DFT results

PBEsol on HSE06 geometries run on zincblende gallium arsenide [F4̄3m], (S_As–v_Ga) defect complex, charge -1, spin 1/2, about Cs symmetry, nucleus: As with 3 Ga at 2.43 to 2.47 Å, with the most spin, mean of 2 alike (remark: the isotropic part lacks core polarization; in a test radical the isotropic part was over 25% off the all-electron value) finished: ⁷⁵As isotropic hyperfine coupling constant a_iso = 277 MHz, ⁷⁵As anisotropic HFCC (A∥ − A_iso)/2 = 61.5 MHz